Simulation summary

the LaVOSe$_2$ (010) surface (C2/m) (7.8 Å film) was studied in HSE06, where its ionization energy equals 4.55 eV.